DFT results

Calculations on Fm-3m Cu(100) on I4/mmm Ca4Bi2O(001) with r²SCAN+rVV10 (remark: this method failed a lab check: work of separation) yield a work of separation of 1.27 J/m². Calculations on a BiClTe/PtS$_{2}$ heterobilayer with r²SCAN+rVV10 yield a binding energy of 12.9 meV/Å², a spacing of 3.52 Å and an interface dipole of -0.108 eV. Calculations on cubic YP(100)/stannite-type Cu$_{2}$CdSnTe$_{4}$(001) with r²SCAN+rVV10 with HSE06 band edges (remark: this method failed a lab check: a barrier's change between two metals on one substrate) yield an electron barrier of 0.117 eV and a hole barrier of 0.395 eV. With r²SCAN+rVV10, we obtain for a film of cubic TiN(100) on hexagonal Ba$_{4}$Ta$_{2}$O$_{9}$(0001) (remark: this method failed a lab check: work of separation) a work of separation of 0.269 J/m².